Calculated properties

an O vacancy near the interface of Hf0.5Zr0.5O2/SiO2 on Si(001), 1.3 Å into the amorphous SiO2 from interface 4, the lower (001) face of Si against SiO2, at a site bonded to 2 Si | r2SCAN meta-GGA (remark: one site in one model; shallow levels aren't counted) | thermodynamically stable charge state across the entire band gap of Si 0.00 e
regular Si-Si bond with added H and OH near the interface of SiO2 on Si(001) (model 3), d_int = 1.6 Å (in Si, from interface #1) | r2SCAN meta-GGA (remark: one site in one model; shallow levels aren't counted; a lower structure may be missing; its depth differs with its charge) | thermodynamically stable charge state across the entire band gap of Si 0.00 e
Si4O5N2 on Si(001), Si dangling bond (backed by three Si, a model of the Pb1 centre) with As in place of the Si near the interface, d_int = 1.1 Å (in Si, from interface #2) | r2SCAN meta-GGA (remark: one site in one model; shallow levels aren't counted) | thermodynamically stable charge state across the entire band gap of Si 0.00 e
silicon monovacancy near the interface of HfSiO4 with the (001) face of silicon, in Si, d = 3.1 Å from interface 1 (top Si(001) face/HfSiO4), site CN = 4 (Si) | r2SCAN meta-GGA (remark: one site in one model; shallow levels aren't counted; includes a wider rearrangement of the stack; the defect moves or rebonds away from this site) | thermodynamically stable charge state across the entire band gap of Si 0.00 e